DFT results

Br loss from AsH2Br⁺ to give AsH2⁺ in the gas phase by ωB97M-V//ωB97X-D3(BJ) (remark: not checked against measurements) -> 0 K dissociation energy 2.19 eV
the gas-phase dissociation TiH2F⁺ (rearranged) → TiHF⁺ + H by ωB97M-V//ωB97X-D3(BJ) (remark: not checked against measurements) -> 0 K dissociation energy 2.78 eV
gas-phase dissociation RhCp(CO)(NCMe)⁻ (rearranged) → Rh(CO)(NCMe)⁻ + Cp, NCMe: acetonitrile by ωB97M-V//ωB97X-D3(BJ) (remark: not checked against measurements) -> 0 K dissociation energy 3.07 eV
gas-phase dissociation CH2FCH=CH2⁺ → CH2FCHCH⁺ (rearranged) + H, parent molecule: 3-fluoropropene by ωB97M-V//ωB97X-D3(BJ) (remark: not checked against measurements) -> 0 K dissociation energy 2.76 eV